Calculated properties

Boltzmann equation in r²SCAN+rVV10, with Zn's mass set to 200.6 gives Cd3ZnTe4 (I-42m) (temperature: 300, mass of: Zn, mass: 200.6) a r2SCAN Boltzmann-transport lattice thermal conductivity κ_lat at 300 K, averaged over x, y and z, with the mass of one element artificially changed of 3.96 W m⁻¹ K⁻¹, a lattice thermal conductivity along the most conductive direction at 300 K (BTE, r2SCAN, atomic mass of one element changed) of 4.06 W m⁻¹ K⁻¹, a κ_lat along the lowest-conductivity axis (T = 300 K, BTE, r²SCAN, mass of one atomic species changed) of 3.77 W m⁻¹ K⁻¹, a lattice thermal conductivity anisotropy κ_max/κ_min at 300 K with one element's mass changed (BTE, r2SCAN) of 1.08, a mean phonon thermal conductivity of the isotopically pure crystal at 300 K from the Boltzmann transport equation in r2SCAN, with the mass of one element altered of 4.02 W m⁻¹ K⁻¹ and a mean fractional linewidth ⟨Γ/ω⟩ at T = 300 K from the phonon BTE (r2SCAN, one element assigned a different mass) of 2.45 %.